clean rutile GeO₂ (110) surface, ordered monolayer of C6H6O (R-OH → RO* + H*, R = phenyl, H* on a surface anion), 2.8 molecules per nm², 1 per cell | r²SCAN+rVV10 on rev-vdW-DF2 geometries (remark: this kind of calculation missed its lab check; sensitive to the slab's thickness; such changes were mostly too negative) | change in work function on coating (the step in the vacuum level, with no band bending) -1.16 eV
pristine (100) facet of Cu, ordered monolayer of the carboxylic acid C8H8O2 (R-COOH → RCOO* + ½ H2, R = benzyl), 3.94 molecules per nm², 2 per cell | optB88-vdW on rev-vdW-DF2 geometries (remark: this kind of calculation missed its lab check; such changes were mostly too negative; noisy by about 0.05 eV) | change in work function on coating -0.59 eV